DFT results

At the HISS level, O-site vacancy in 5:1 In:Sc amorphous oxide (cation atomic ratio) (remark: a learned potential made the glass; not checked against measurements) shows a standard deviation over sites of the lowest single-hop vacancy migration barrier, charge +2 of 0.44 eV. At the DFT (r2SCAN) level, off-center H on the Si site in vanadium disilicide (space group P6222) (remark: another form may be the real one) shows an Ω_rel (supercell size: 243 sites) of -1.8 Å3 and a net atomic charge of the H defect atom from Bader analysis of -0.41 e. According to DFT (r2SCAN), the Cd(Ga) defect in zinc-blende gallium phosphide (space group F-43m) has a number of unpaired electrons (q = 0) of 1, a number of unpaired electrons (q = -1) of 0.0 and a m_loc(Cd), q = 0, PAW-sphere projection of 0.03 μ_B. According to DD-PBE0 on HSE06 geometries, F on O's site next to F on O's site in MgO (space group Fm-3m) (charge +1, spin 1/2, about D2h symmetry, nucleus: O with 6 Mg at 2.09 to 2.14 Å, 2.09 Å from the atom with the most spin, mean of 4 alike) (remark: this charge is never the stable one) has an isotropic part of the ¹⁷O hyperfine tensor of -82.7 MHz, an anisotropic part b of the ¹⁷O hyperfine interaction (A∥ = a_iso + 2b) of -3.23 MHz and an integrated spin magnetization in the atom's Voronoi volume of 0.036 electrons. According to HSE06-D3(BJ)//r2SCAN+rVV10, a neutral Si atom on C's site in adsorbate-free diamond(001)-2×1 (1.01 nm² cell) (remark: r2SCAN+rVV10 missed its lab check; includes a rearrangement of the surface; its electronic state is in doubt) has a ΔE(9→top), negative when favorable of -3.03 eV and a ΔE_seg (L9 → L3, sub-dimer-row site), <0 favourable of -1.39 eV. At the PW6B95-D3(BJ)//ωB97X-D3(BJ) level, the gas-phase ligand exchange Hf(N(CH3)2)4 + BCl3 → Hf(N(CH3)2)3Cl + BCl2N(CH3)2 (remark: not checked against measurements) shows a ΔH_rxn at 298 K of -186.2 kJ mol⁻¹. According to HSE06 on r2SCAN geometries, an O atom (bonded to 2 In and 2 Zn; 3.18 Å from the defect) at an O vacancy with one H 2.5 Å away (charge -1; as H on metal; the missing O was bonded to 4 In; the metals nearest to the vacant site are In at 1.6 Å, In at 1.9 Å, In at 2.4 Å, In at 2.6 Å and Zn at 3.6 Å) in amorphous oxide of In and Zn in the atomic ratio 2:1 (remark: such values missed their lab check; a learned potential made the glass; it may ionize in a larger cell; metals trap two of the electrons, and in HSE06 such forms are almost never as stable as charge +1) has a ¹⁷O quadrupolar coupling constant C_Q of 1.19 MHz. According to DFT (r2SCAN), an O atom (bonded to 1 In and 3 Zn; 3.12 Å from the defect) at interstitial H (charge +1; as a hydroxyl; nearest metals Zn at 2.4 Å, Ga at 2.7 Å, Zn at 2.8 Å, Ga at 2.8 Å and Zn at 2.9 Å) in underdense amorphous InGaZnO4 of density 5.53 g/cm³ (remark: not checked against measurements; a learned potential made the glass; without the cell's charged background, about 0.2 eV higher per unit of positive charge; with the core hole its sign may differ) has an O 1s BE shift (initial state only) vs. mean O BE of the defect-free film of 0.36 eV and an initial-state O 1s core-level binding energy shift relative to the same atom in the defect-free structure of 0.12 eV. At the transition-state theory with Eckart tunneling on ωB97M-V//ωB97X-D3(BJ) level, gas-phase Ir(Me-amd)(CO)2 + CH3 -> Ir(CH3NC(CH3)NCH2)(CO)2 + CH4 (Me-amd: N,N'-dimethylacetamidinate) (remark: not checked against measurements) shows a log10 rate constant (cm3 molecule-1 s-1, 100 °C, high-P limit) of -17.3, a log10 rate constant (cm3 molecule-1 s-1, 200 °C, high-P limit) of -16.5, a log10 rate constant (cm3 molecule-1 s-1, 300 °C, high-P limit) of -15.9 and a log10 rate constant (cm3 molecule-1 s-1, 400 °C, high-P limit) of -15.4. At the r2SCAN+rVV10 level, α-PbO2-type TiO2 with 1 La and 1 V both substituting for Ti per 16 formula units (lowest arrangement found, stress-free, space group P1) (remark: not checked against measurements; the α-PbO2-type cell is partly reconstructed; the α-PbO2-type cell's phonons weren't tested) shows a mean titanium–ligand distance of 1.937 Å, an effective coordination number of Ti of 5.3, a mean vanadium–ligand distance of 1.799 Å, an effective coordination number of V of 4.5, a mean lanthanum–ligand distance of 2.336 Å and an effective coordination number of La of 6.2. According to DFT (r2SCAN), a vacancy of Ge next to a vacancy of Ge in zinc-blende SiGe (space group F-43m) (an ordered alloy, net spin 0 μB at charge 0 and 1 μB at charge -1) (remark: the same atoms are lower as another defect; the spin is unsure; may be a broken-symmetry spin state; such barriers missed their lab check, and real ones can be far lower) has a Marcus activation energy for hole capture by the defect in charge state -1 of 0.02 eV. According to r2SCAN with half a core hole, the O atom (of those within 4 Å) whose 1s level changes most at an O vacancy (charge 0) in amorphous oxide with a metal composition of In:Ga:Zn = 2:1:2 (remark: such values missed their lab check; a learned potential made the glass; some sites may ionize in a larger cell; some sites include a lasting rearrangement of the glass) has a mean E_onset at the O K edge (3 sites bonded to 1 In + 2 Ga, threshold 0.25 Mb, broadening 1 eV, calibrated to expt. ZnO peak) of 531.84 eV, a spectral center of mass of the oxygen K-edge XAS within 528–548 eV, after 1 eV broadening and alignment to the measured ZnO peak, mean over 27 sites of 538.74 eV, an O K-edge absorption centroid (528–548 eV, 1 eV broadening, calibrated to the measured ZnO peak, minimum over 27 sites) of 538.15 eV, a highest O K-edge XAS centroid among 27 sites (528–548 eV window, 1 eV broadening, aligned to the experimental peak of ZnO) of 539.44 eV and a 1σ width of the distribution of O K-edge spectral centroids over 27 absorbing sites of 0.35 eV. At the r2SCAN+rVV10 on rescaled PBEsol geometries level, step B, running along a close-packed row and exposing a triangular microfacet, on the titanium-terminated (111) surface of titanium nitride (space group Fm-3m) (unreconstructed, one layer high, from the vicinal (553) surface with terraces 11.2 Å wide, lowest-energy edge termination in PBEsol at midway chemical potentials, whose least coordinated atom is Ti with 3 neighbours, with 0.67 more N atoms per period than the crystal and its terraces would have) (remark: this method missed its lab check; run without spin, though a magnetic state lies lower; the unreconstructed terrace may be unstable against steps) shows a step formation energy per period at chemical potentials midway between the elemental limits of -640 meV, a ledge energy per unit length at the centre of the chemical potential window set by the pure elements of -213.8 meV/Å, a step energy per repeat unit under Ti-rich conditions (Δμ_Ti = 0 relative to elemental Ti) of 723 meV and a step energy per repeat unit under N-rich conditions (Δμ_N = 0 relative to elemental N) of -2004 meV. At the RPBE on r2SCAN geometries level, the Mg(Ti) defect in TiRu (space group Pm-3m) (rich limits set by the pure elements or spontaneous vacancies, ignoring other compounds) (remark: not checked against measurements; may not be converged with the cell's size) shows a solution energy of Mg under Ru-rich conditions, relative to bulk Mg of -0.55 eV and a solution energy of Mg under Ti-rich conditions, relative to bulk Mg of 0.93 eV. At the r2SCAN+rVV10 level, the etch reaction CdF2(s) + 2 pyridine(g) → CdF2(py)2(g) (py = pyridine) of bulk CdF2 (space group Fm-3m) shows a total reaction energy per atom removed of 1.40 eV. At the ωB97M-V/C-PCM//B3LYP-D4 level, Si-Si bond cleavage in SiH(SiH3)F-SiH3 (a cluster model of silicon) by OH⁻ in aqueous solution (3 further explicit waters, etchant at 1 mol/L, associative path) (remark: this method missed its lab check) shows a free energy of activation from the separated reactants to the first transition state at 25 °C (Si–O bond formation with 2 hydrogen transfers) of 29.7 kJ mol⁻¹.